Computed values

| formula | space group | system | functional | calculated electronic band gap [eV] |
|---|---|---|---|---|
| ordered RbCl0.2I0.8 | Immm | - | HSE06 | 4.82 |
| BiGaSb2Te6 | P1 | two-dimensional crystal, layer number N = 1 | HSE12s | 1.04 |
| AuBr3K | - | (100) slab, approximately 11 Å thick, indexed in the unit cell of the ordered structure | HISS | 0.98 |
| (001)-oriented Al2NiSc surface | Cmcm | t_film = 16.6 Å | PBEsol | 0.00 |
| (11-20)-oriented CsLuTe2 surface | R-3m | t_film = 6.6 Å | HSE06 | 1.88 |
| (100)-oriented Mo4W5 surface | C2/m | t_film = 14.1 Å | HSE06 | 0.00 |
| (11-20)-oriented AgBaP surface | P63/mmc | t_film = 4.4 Å | PBEsol | 0.86 |
| Au2CaS4Si | I222 | - | WC | 1.15 |
| (100)-oriented CaGa2GePd surface | I4mm | t_film = 8.2 Å | PBEsol | 0.00 |
| Cd2Hg2S5Zn | Cm | - | HSE06 | 1.44 |
| Ti2Ge | P-62m | (10-10) surface, 11.9 Å film | PBEsol | 0.00 |
| (11-20)-oriented CoIr3 surface | P-6m2 | t_film = 6.7 Å | r2SCAN | 0.00 |